| Crystal | Space group | Case | Method | Remark | Result | expt. |
|---|---|---|---|---|---|---|
| α-quartz SiO2 | P3221 | C on O's site next to interstitial Cu, net spin 1 μB at charge 0 and 0 μB at charge -1, in a metastable form at charge -1 | HSE06 | - | (−/0) defect level above the top of the valence band 5.55 eV; (−/0) defect level below the bottom of the conduction band 2.27 eV | - |
| Ga1 In1 O4 Zn1 | P2/m, No. 10 | complex formed by the oxygen self-interstitial and indium-site tungsten, with its cations ordered, on the In site with 6 O neighbours at a mean 2.19 Å, net spin 1 μB at charge +2 and 0 μB at charge +1, in a metastable form at charge +1 | HSE06 | one charge is never the lowest (negative U) | (+/2+) defect level above the top of the valence band 1.11 eV; (+/2+) defect level below the bottom of the conduction band 1.91 eV | - |
| monoclinic HfO2 | P21/c | Sn on Hf's site next to interstitial H, net spin 0 μB at charge -1 and 1 μB at charge -2, in a metastable form at charge -1 | DD-r2SCAN | one charge is never the lowest (negative U); the pair isn't bound at some charges | (2−/−) defect level above the top of the valence band 5.48 eV; (2−/−) defect level below the bottom of the conduction band 1.10 eV | - |
| Hf1 O4 Zr1 | Cmmm, No. 65 | oxygen-site phosphorus, on the 4g site with 1 Hf + 2 Zr neighbours at a mean 2.10 Å | r2SCAN with HSE06 band edges | an unsure finite-size correction; the host's gap may be too narrow; this method missed its lab check | (5+/7+) defect level above the top of the valence band 2.09 eV; (5+/7+) defect level below the bottom of the conduction band 3.21 eV | - |
| yttrium aluminum garnet (Y3Al5O12) | - | aluminum-site palladium, on the 16a site with 6 O neighbours at a mean 1.92 Å | DD-RSH-CAM | less sure for a partly filled d or f shell; the host's gap may be too wide | (0/+) defect level above the top of the valence band 3.62 eV; (0/+) defect level below the bottom of the conduction band 4.46 eV; (−/0) defect level above the top of the valence band 4.00 eV; (−/0) defect level below the bottom of the conduction band 4.08 eV; (2−/−) defect level above the top of the valence band 6.46 eV; (2−/−) defect level below the bottom of the conduction band 1.62 eV | - |
| m-ZrO2 | - | zirconium-site platinum, net spin 1 μB at charge +1 and 0 μB at charge 0 | DD-r2SCAN | - | (0/+) defect level above the top of the valence band 1.23 eV; (0/+) defect level below the bottom of the conduction band 4.78 eV | - |
| 4H-SiC | - | complex formed by the carbon self-interstitial and silicon-site magnesium, on the quasi-cubic site of Si, net spin 0 μB at charge 0 and 1 μB at charge -1 | HISS | this method missed its lab check | (−/0) defect level above the top of the valence band 2.13 eV; (−/0) defect level below the bottom of the conduction band 1.55 eV | - |
| an extra Co atom in amorphous SiO2 of low density | - | mean over cells' lowest sites | DD-PBE0 on r2SCAN geometries | not checked against measurements; the glass is a bond-switching model | (+/2+) defect level above the top of the valence band 5.35 eV; (−/+) defect level above the top of the valence band 7.98 eV | - |
| zinc blende ZnSe | F-43m, No. 216 | selenium-site phosphorus, net spin 1 μB at charge 0 and 0 μB at charge -1 | DD-r2SCAN | - | (−/0) defect level above the top of the valence band 0.50 eV; (−/0) defect level below the bottom of the conduction band 2.31 eV | ZnSe (F-43m): defect level above the valence band = 600 meV (for P, acceptor, anion site), defect level above the valence band = 600 meV (for P, deep acceptor level) |
| hexagonal La2O3 | P-3m1, No. 164 | oxygen-site carbon, net spin 1 μB at charge +1 and 2 μB at charge 0, in a metastable form at charge 0 | DD-r2SCAN | one charge is never the lowest (negative U) | (0/+) defect level above the top of the valence band 4.86 eV; (0/+) defect level below the bottom of the conduction band 1.17 eV | - |
| wurtzite ZnO | - | complex formed by an oxygen-site vacancy and zinc-site indium, in its lowest form at each charge | DD-r2SCAN | the pair may not be bound; its two charges lie on unlike sites or axes; not checked against measurements | (+/3+) defect level above the top of the valence band 1.09 eV; rate of change with pressure of ET − EV for the (+3/+1) level -69 meV/GPa; pressure coefficient of the depth of the (+3/+1) charge transition level below the conduction band edge 85 meV/GPa | - |
| O4 Si1 Zr1 | I41/amd, No. 141 | silicon-site vacancy, net spin 1 μB at charge -1 and 0 μB at charge -2, in a metastable form at charge -1 | HSE06 | one charge is never the lowest (negative U) | (2−/−) defect level above the top of the valence band 2.92 eV; (2−/−) defect level below the bottom of the conduction band 3.53 eV | - |
| hafnon (HfSiO4) | - | hafnium-site cerium | r2SCAN with HSE06 band edges | less sure for a partly filled d or f shell; may be too deep; the host's gap may be too narrow; not checked against measurements | (−/0) defect level above the top of the valence band 4.10 eV; (−/0) defect level below the bottom of the conduction band 3.15 eV | - |
| α-SnO | P4/nmm | Ga on Sn's site | DD-RSH-CAM | an unsure finite-size correction; may be too deep; a charge may not be stable; the host's gap may be too wide; this method missed its lab check | (−/0) defect level above the top of the valence band 0.27 eV | - |
| rhombohedral LaAlO3 | R-3c, No. 167 | lanthanum-site strontium, in its lowest form at each charge | HSE06 | not checked against measurements | (−/0) defect level above the top of the valence band 0.22 eV | - |
| wurtzite AlN | P63mc | Pd on Al's site, net spin 1 μB at charge -2 and 0 μB at charge -3 | DD-r2SCAN | - | (3−/2−) defect level above the top of the valence band 5.04 eV; (3−/2−) defect level below the bottom of the conduction band 1.61 eV | - |